Compound & Symmetry & Theory & Optical dielectric constant calculated with r2SCAN \\
\hline
ilmenite-type ZnGeO3 & R-3 & r2SCAN meta-GGA & 4.01 \\
ZnBe2Se3 & P3m1 & r2SCAN meta-GGA & 5.82 \\